DFT results

PBEsol predicts that Ba3ZrSn2O9 (P4/mmm) has an ε(0) of 30.4.